| Compound | System | Functional | Remark | out-of-plane component of the cation–anion relative polar displacement for cation layer 1 [Å] | out-of-plane component of the cation–anion relative polar displacement for cation layer 2 [Å] | out-of-plane component of the cation–anion relative polar displacement for cation layer 3 [Å] | out-of-plane component of the cation–anion relative polar displacement for cation layer 4 [Å] | out-of-plane component of the cation–anion relative polar displacement for cation layer 5 [Å] | out-of-plane component of the cation–anion relative polar displacement for cation layer 6 [Å] |
|---|---|---|---|---|---|---|---|---|---|
| a shorted capacitor of wurtzite Al0.67Sc0.33N (0001) between Pt(111) electrodes | 8 cation planes thick, ordered alloy with zigzag chains of the rarer cation, fcc Pt strained to fit the film, abrupt single-domain model, polarized from bottom to top, with one N vacancy in the layer of cation plane 3 from the bottom, one per 55 Å², neutral cell, planes counted from the interface that the polarization points away from | r²SCAN+rVV10 | not checked against measurements | 0.36 | 0.42 | 0.48 | 0.53 | 0.54 | 0.53 |
| wurtzite ZnO(0001) thin film sandwiched between IrAl(110) electrodes under short-circuit conditions | 8 cation planes thick, CsCl-type IrAl strained to fit the film, abrupt single-domain model, planes counted from the interface that the polarization points away from | r²SCAN+rVV10 | not checked against measurements; the electrode is strained by up to 6.5%; an electrode reconstructed | 0.59 | 0.63 | 0.63 | 0.63 | 0.63 | 0.63 |
| a shorted capacitor of tetragonal (P4mm) BaTiO3 (001) between O-ended RuO2(110) electrodes | 11 cation planes thick, ending in TiO2, rutile RuO2 strained to fit the film, abrupt single-domain model, polarity named as it started, planes counted from the interface that the polarization points away from | r²SCAN+rVV10 | not checked against measurements; the film didn't stay uniform, so its phase and any polarization are only the starting ones | 0.22 | 0.20 | 0.08 | 0.07 | 0.08 | 0.07 |
| wurtzite Al₀.₈₆B₀.₁₄N(0001) film sandwiched between N-terminated NbN(111) electrodes under short-circuit conditions | 8 cation planes thick, ordered alloy with zigzag chains of the rarer cation, rock-salt NbN strained to fit the film, single domain, planes counted from the interface that the polarization points away from | r²SCAN+rVV10 | not checked against measurements; an electrode reconstructed; an interface reacted | 0.57 | 0.54 | 0.54 | 0.54 | 0.55 | 0.55 |
| a shorted capacitor of wurtzite Al0.67Sc0.33N (0001) between Ti-ended TiN(111) electrodes | 8 cation planes thick, ordered alloy with zigzag chains of the rarer cation, rock-salt TiN strained to fit the film, abrupt single-domain model, polarized from bottom to top, with one N vacancy in the outermost layer at the top interface, one per 55 Å², neutral cell, planes counted from the interface that the polarization points away from | r²SCAN+rVV10 | not checked against measurements; the electrode is strained by up to 5.6% | 0.62 | 0.51 | 0.52 | 0.52 | 0.53 | 0.52 |
| wurtzite Al₀.₈₆Sc₀.₁₄N(0001) film sandwiched between Nb-terminated NbN(111) electrodes under short-circuit conditions | 8 cation planes thick, ordered alloy with zigzag chains of the rarer cation, rock-salt NbN strained to fit the film, abrupt single-domain model, planes counted from the interface that the polarization points away from | r²SCAN+rVV10 | not checked against measurements | 0.60 | 0.57 | 0.58 | 0.58 | 0.58 | 0.58 |
| a shorted capacitor of polar (Pca21) HfO2 (111) between Ru(0001) electrodes | 6 cation planes thick, hcp Ru strained to fit the film, abrupt single-domain model, polarization counted from cubic fluorite, with 1/2 O added for each outermost cation at its top interface, polarized away from the top interface, planes counted from the interface that the polarization points away from | r²SCAN+rVV10 | not checked against measurements | 0.17 | 0.15 | 0.16 | 0.16 | 0.15 | 0.20 |
| wurtzite AlN(0001) thin film sandwiched between WSi₂(110) electrodes under short-circuit conditions | 8 cation planes thick, tetragonal WSi2 strained to fit the film, abrupt single-domain model, polarized from bottom to top, with one N moved from the film's outermost layer into the electrode at the top interface, one per 75 Å², neutral cell, planes counted from the interface that the polarization points away from | r²SCAN+rVV10 | not checked against measurements; an electrode reconstructed | 0.57 | 0.59 | 0.59 | 0.59 | 0.59 | 0.59 |